In6Ir in P4/mmm, No. 123, (001) in-plane biaxial strain of -3% by mBEEF -> electronic density of states near the Fermi level (within about 0.2 eV) 0.456 states/eV per atom